| compound | space group | system | theory | remark | result | experiment |
|---|---|---|---|---|---|---|
| ordered Hf$_{0.5}$Zr$_{0.5}$S$_{2}$ | C2/m | two-dimensional crystal, 2 layers thick | HSE06 | - | electron affinity 5.07 eV | - |
| ordered InP$_{0.5}$As$_{0.5}$ | I$\bar{4}$2d | (110) facet, 4.2 Å thin film | PBEsol | - | specific surface energy 0.51 J m-2 | - |
| Cu3N | Pm-3m | neutral N vacancy, 32-atom cell, Cu-rich | PBEsol | - | formation energy E$_{f}$ 2.32 eV | - |
| Co2GaAl | - | (110) film, about 8 Å thick, with In for the outermost Al | PBE | doubtful: the average over energy may be far from the value at the Fermi level itself, and can even change the other way | density of electronic states g(E) within roughly 0.2 eV on either side of the Fermi level 0.770 states/eV per atom | - |
| ordered Sn$_{0.625}$Si$_{0.375}$ | P$\bar{4}$3m | - | SevenNet-l3i5 (machine-learned potential) | - | atomic volume 29.6 Å³ per atom | - |
| ordered Ba$_{0.5}$Sr$_{0.5}$F$_{2}$ | R$\bar{3}$m | - | PBE | - | second-order elastic constant C$_{33}$ 93.06 GPa; second-order elastic constant C$_{44}$ 28.92 GPa | - |
| ZrS$_{2}$ | - | two-dimensional crystal | LDA | - | electron affinity 5.54 eV | - |
| CuO | P4$_{2}$/mmc | - | PBE | - | cell parameter a 2.945 Å; unit cell dimension c 5.160 Å; mass density 5.904 g/cm^3; mean distance to the closest neighbouring atom 1.958 Å; separation of the closest pair of atoms 1.958 Å | CuO (tenorite, C2/c): density 6450 kg/m³ |
| chalcopyrite MgSiAs$_{2}$ | - | (110) facet, 8.4 Å thin film | r2SCAN | - | mean distance to the closest neighbouring atom 2.380 Å; film thickness t from the outermost nuclear positions 7.143 Å; separation of the closest pair of atoms 2.227 Å | - |
| AlInN2 | R-3m | - | PBE | - | E$_{form}$ -0.33 eV/atom | - |
| MoReS$_{2}$Te$_{2}$ | Cm | two-dimensional crystal, 2 layers thick | optB86b-vdW | doubtful | E$_{vac}$ − E$_{F}$ 3.89 eV | - |
| AlSb | - | (110) facet, 8.8 Å thin film | LDA | - | specific surface energy 0.72 J m-2 | - |